cubic InAs (F-43m), bromine on the arsenic site by HSE06 → distance from the Br atom to its nearest neighbour, In (charge +2) 2.91 Å, displacement of the Br atom from the lattice site (charge +2) 0.05 Å